Ti5Ir (P4/mmm) / DFT (LDA) (remark: doubtful: it includes the strain energy of another functional's geometry) / energy relative to the C2/m structure 43.54 meV/atom
CoGe (P63/mmc), hexagonal wurtzite as starting point / DFT (LDA) (remark: doubtful: it includes the strain energy of another functional's geometry) / energy relative to the C2/m structure 532.8 meV/atom
ZnMgO2 (P3m1) / DFT-PBEsol / energy relative to the C2/m structure 2.17 meV/atom
TeAsBr (P21/m) / DFT (LDA) (remark: doubtful: it includes the strain energy of another functional's geometry) / energy relative to the C2/m structure -8.30 meV/atom
C (Ia-3) / LCBOP (force field) / energy relative to the C2/m structure 647.9 meV/atom
MoAl (I41/amd) / PET-OMat-S (machine-learned potential) / energy relative to the C2/m structure -42.58 meV/atom
NiGe2 (I4/mmm) / vdW-DF-cx (remark: doubtful: it includes the strain energy of another functional's geometry) / energy relative to the C2/m structure 287.7 meV/atom
LaO2 (P42/mnm) / RPA@r²SCAN (remark: doubtful: a missing or small moment may come from starting with too little spin, or none) / energy relative to the C2/m structure 530.4 meV/atom